First-principles data

Within r2SCAN with semicore states, an O atom (bonded to 2 In and 1 Ga at 1.83 to 2.16 Å) in amorphous InGaZnO4 (cooled at 270 K/ps) (defect-free, quenched sample 2) (remark: such values missed their lab check; a learned potential made the glass) is found to have a ¹⁷O quadrupole coupling constant (C_Q) of 3.94 MHz.